{"formula": "a free-standing (011) film of 8 cation layers cut from non-polar orthorhombic (Pbcn) Hf0.5Zr0.5O2", "case": "indexed on a 4.9 × 5.7 × 5.2 Å cell, Hf and Zr in alternate planes, bare", "xc": "r2SCAN+rVV10", "remark": "not checked against measurements; the k-mesh can miss a band edge", "ionization energy of the surface with the higher vacuum level [eV]": 7.39, "ionization energy of the surface with the lower vacuum level [eV]": 7.12, "EA (higher-vacuum-level surface) [eV]": 2.95, "electron affinity of the surface with the lower vacuum level [eV]": 2.67, "calculated energy gap (counting any surface states) [eV]": 4.5}
{"formula": "freestanding (101)-oriented HfO2 thin film 8 cation layers thick, cut from the ferroelectric orthorhombic Pca2_1 phase", "case": "polar axis c, with 3 H2O taken up on each face and 1 × (H⁺ taken off on the positive face and H⁺ added on the negative face) per 36 Å² cell", "xc": "r2SCAN+rVV10", "remark": "not checked against measurements; some molecules are loosely bound and turn easily; sensitive to the arrangement of H; the k-mesh can miss a band edge", "ionization potential of the positively poled surface [eV]": 6.83, "VBM depth below the vacuum level of the negative polar face [eV]": 5.83, "electron affinity (positive polarization face) [eV]": 2.01, "EA (negative polar face) [eV]": 1.01, "calculated energy gap (counting any surface states) [eV]": 4.8}
{"formula": "slab model of the tetragonal ZrO2 (101) surface (P42/nmc, free-standing, 3 cation layers)", "case": "indexed on a 3.6 × 3.6 × 5.2 Å cell, bare", "xc": "one-shot HSE06 on r2SCAN+rVV10 orbitals and geometries", "remark": "not checked against measurements; the k-mesh can miss a band edge", "average ionization potential of the two surfaces [eV]": 7.90, "χ (mean of both faces) [eV]": 2.41, "calculated energy gap (counting any surface states) [eV]": 5.5}